DFT results

Crystal, Symmetry, Case, lab value, Theory, Result
Al8P4SbAs3, R3m, -, -, PBEsol, electron effective mass 0.27 m_0
titanium(IV) selenide, -, isolated sheet, -, PBE, a-axis lattice constant 3.540 angstrom; mean distance to the closest neighbouring atom 2.564 angstrom; thickness d from the bottommost to the topmost atom 3.095 angstrom; average distance from Ti to its 6 nearest neighbors 2.564 angstrom
Cd3S2Te, P-3m1, "(11-20)-oriented surface, 4.0 Å film", -, PBE, ionization energy 5.73 eV
NaSi2, P4132, "(001) surface, 6.4 Å film", -, PBE, calculated E_g^dir 0.222 eV
magnesium monoxide, -, "(001)-oriented surface, 17.0 Å film", MgO (Fm-3m): electron affinity = 1 eV, HSEsol, electron affinity χ 1.42 eV
rhombohedral tetraaluminium tricarbide, -, "(11-20)-oriented surface, 6.6 Å film", -, PBE+D3(BJ), ionization energy 4.63 eV
SiGeN2O, P21, "indium incorporated on the germanium sublattice, 1 in 6", -, PBE, net spin magnetic moment per cell 0.999 μ_B; largest atomic spin magnetic moment 0.175 μ_B
AlVO4, I-4m2, -, -, PBE, calculated bandgap 0.56 eV